Calculated properties

[DFT-HSE06] Ga2 Hf3 In1 Ir3 Mg3 (Imm2): mean distance from Ga to its 8 nearest neighbours = 2.758 Å
[DFT-r2SCAN] Al1 Fe3 Ga2 Ni3 Ta3 (Imm2): mean distance from Ga to its 8 nearest neighbours = 2.580 Å